Simulation summary

| crystal | system | method | remark | result |
|---|---|---|---|---|
| α-quartz SiO2(10-10) with 7.6 vicinal silanols per nm², after replacing 2.3 OH per nm² by F | reaction OH(surface) + 1/2 F2(g) → F(surface) + 1/2 O2(g) + 1/2 H2(g), in-plane supercell area: 1.31 nm2 | rev-vdW-DF2//r²SCAN+rVV10 | not checked against measurements | mean energy of reaction for building up this coverage from zero -0.45 eV |
| Ag(111) surface carrying 6.9 adsorbed nitrogen atoms per nm², with no termination before adsorption | reaction N(g) → N(surface), in-plane supercell area: 0.86 nm2 | rev-vdW-DF2//r²SCAN+rVV10 | r2SCAN+rVV10 missed its lab check; a rebuilt layer, which a real surface needn't reach | mean energy of reaction for building up this coverage from zero -2.67 eV |
| GaN(0001), with OH on three in four of the top Ga atoms and H2O on the rest, after adsorbing 1.9 HF per nm² | reaction HF(g) → HF(surface, split or whole), 1.05 nm² cell | rev-vdW-DF2//r²SCAN+rVV10 | not checked against measurements; a rebuilt layer, which a real surface needn't reach; the polar slab has an unscreened field; the starting surface has a lower form | mean energy of reaction for building up this coverage from zero -1.41 eV |
| initially bare 4H-SiC(11-20), after adsorbing 0.9 S per nm² | reaction 1/2 S2(g) → S(surface), 1.07 nm² cell | rev-vdW-DF2//r²SCAN+rVV10 | r2SCAN+rVV10 missed its lab check on metals | mean energy of reaction for building up this coverage from zero -2.19 eV |
| restructured fluorinated hexagonal-La₂O₃(0001) slab with F, after exchanging 0.8 O per nm² for 2 F each | reaction O(surface) + F2(g) → 2 F(surface) + 1/2 O2(g), in-plane supercell area: 1.20 nm2 | rev-vdW-DF2//r²SCAN+rVV10 | not checked against measurements | mean energy of reaction for building up this coverage from zero -4.61 eV |
| initially bare ZrN(100), after adsorbing 1.2 S per nm² | reaction 1/2 S2(g) → S(surface), 0.84 nm² cell | RPBE//r²SCAN+rVV10 | not checked against measurements | mean energy of reaction for building up this coverage from zero -1.96 eV |
| H-capped Ge(110) (H:Ge = 1:1 in the top layer) carrying 0.7 adsorbed O per nm² | reaction 1/2 O2(g) → O(surface), in-plane supercell area: 1.36 nm2 | HSE06//r²SCAN+rVV10 | r2SCAN+rVV10 missed its lab check on metals | mean energy of reaction for building up this coverage from zero -2.46 eV |
| Rh(100) surface carrying 7.0 adsorbed hydrogen atoms per nm², with no termination before adsorption | reaction 1/2 H2(g) → H(surface), in-plane supercell area: 1.15 nm2 | RPBE//r²SCAN+rVV10 | r2SCAN+rVV10 missed its lab check | mean energy of reaction for building up this coverage from zero -0.36 eV; mean differential reaction energy over the coverage step from 3.5 per nm² to this coverage -0.35 eV |